First-principles data

| Crystal | System | Functional | Remark | Thermochemical threshold Eth(0 K) [eV] |
|---|---|---|---|---|
| the gas-phase dissociative electron attachment e⁻ + SnF2Cl → SnF2 + Cl⁻ | - | B2GP-PLYP-D3(BJ)//ωB97X-D3(BJ) | not checked against measurements | -2.05 |
| gas-phase negative ion formation via e⁻ + AlF2Cl → AlFCl⁻ + F | - | B2GP-PLYP-D3(BJ)//ωB97X-D3(BJ) | not checked against measurements | 4.48 |
| the gas-phase dissociative ionization e⁻ + AlMe2(OPh) → AlMe2 + OPh⁺ + 2 e⁻ | - | PBE0-D3(BJ)//ωB97X-D3(BJ) | not checked against measurements | 12.85 |
| the gas-phase dissociative ionization e⁻ + SiBr(NMe2)2 → SiBr(NMe2) + NMe2⁺ + 2 e⁻ | - | B2GP-PLYP-D3(BJ)//ωB97X-D3(BJ) | not checked against measurements; a ground state's spin is unsure; the ion is taken intact, though it has a lower isomer | 10.80 |
| the gas-phase dissociative electron attachment e⁻ + SiHClI2 → SiHClI + I⁻ | - | B2GP-PLYP-D3(BJ)//ωB97X-D3(BJ) | not checked against measurements | 0.12 |
| gas-phase ion-pair formation e⁻ + SnMe3(GeH3) → SnMe3⁺ + GeH3⁻ + e⁻ | - | r²SCAN-D4//ωB97X-D3(BJ) | not checked against measurements | 7.46 |
| gas-phase DEA pathway from Ru(CO)3(PF3) to the fragment anion PF3⁻ and its neutral counterpart Ru(CO)3 | - | r²SCAN-D4//ωB97X-D3(BJ) | not checked against measurements | 1.93 |
| gas-phase electron–As2H4 collision process yielding the AsH2AsH⁺ fragment ion, a neutral H atom and 2 free electrons | parent molecule: diarsane | CCSD(T)//ωB97X-D3(BJ) | - | 11.07 |
| gas-phase NH2⁺ formation via e⁻ + AlH2(NH2) → AlH2 + NH2⁺ + 2e⁻ | - | ωB97M-V//ωB97X-D3(BJ) | not checked against measurements | 15.83 |
| gas-phase dissociative ionization e⁻ + SnCl2(OMe) → SnCl2⁺ + OCH3 + 2 e⁻ | - | ωB97M-V//ωB97X-D3(BJ) | not checked against measurements | 11.20 |
| the gas-phase ion-pair formation e⁻ + CFCl2Br → CCl2Br⁺ + F⁻ + e⁻ | - | CCSD(T)//ωB97X-D3(BJ) | not checked against measurements | 9.10 |
| the gas-phase dissociative electron attachment e⁻ + In(NH2)2 → In(NH2) + NH2⁻ | - | PBE0-D3(BJ)//ωB97X-D3(BJ) | not checked against measurements | 0.67 |